Calculated properties

BP (boron phosphide) (F-43m), [111] tensile deformation with full transverse and shear relaxation by r²SCAN -> distance between the B-P neighbours that the load stretches most (at 0% tensile strain) 1.964 Å, distance between the B-P neighbours that the load stretches most (at 1% tensile strain) 1.979 Å, distance between the B-P neighbours that the load stretches most (at 2.5% tensile strain) 2.004 Å, distance between the B-P neighbours that the load stretches most (at 5% tensile strain) 2.049 Å, distance between the B-P neighbours that the load stretches most (at 7.5% tensile strain) 2.099 Å, distance between the B-P neighbours that the load stretches most (at 10% tensile strain) 2.156 Å